Calculations on 3C-SiC (space group No. 216) with SevenNet-l3i5 (machine-learned potential) yield an energy relative to the P3m1 structure of -1.21 meV/atom.